Computed values

compound & case & method & mean Z* of Li [e] & mean Z* of Hf [e] & mean Z* of O [e] \\
\hline
monoclinic (P21/c) HfO2 with Li on 6.25% of the cation sites and compensating vacancies on 4.69% of the O sites & stress-free, one quasi-random Hf30Li2O61 cell & r2SCAN+rVV10 & 1.15 & 5.03 & -2.51 \\